* Sc₂BiSbTe₆ (space group Cm), neutral Te vacancy (V_Te) (site 4 of 6), simulation box of 30 atoms: r2SCAN+D3(BJ) mean outward shift of the defect site's first shell of neighbours 0.319 Å, largest shift of a host atom 0.756 Å